orthorhombic YSn<sub>2</sub>Se<sub>4</sub> [Cmcm] by r2SCAN+rVV10 -> nearest neighbours (Sn–Se) 2.82 Å, nearest neighbours (Y–Se) 2.83 Å
monoclinic Ba<sub>3</sub>Pa<sub>2</sub>PuAs<sub>6</sub> [C2/m] by r2SCAN+rVV10 -> nearest neighbours (Pa–As) 2.88 Å, nearest neighbours (Pu–As) 2.99 Å, nearest neighbours (Ba–As) 3.25 Å
tetragonal TaGaAs [P4/nmm] by r²SCAN -> nearest neighbours (Ga–Ga) 2.51 Å, nearest neighbours (Ta–As) 2.68 Å
tetragonal Ta<sub>5</sub>Ga<sub>2</sub>Ge [I4/mcm] by r²SCAN -> nearest neighbours (Ge–Ge) 2.56 Å, nearest neighbours (Ta–Ta) 2.56 Å, nearest neighbours (Ta–Ga) 2.70 Å